tetragonal Mg3Pt4Zn in I4/mmm, Pt_Mg⁰ center (next to 4 Mg and 8 Pt), 32-atom supercell, referenced to the pure elements
functional: HSE06
remark: doubtful: it includes the strain energy of another functional's geometry
formation energy: 1.20 eV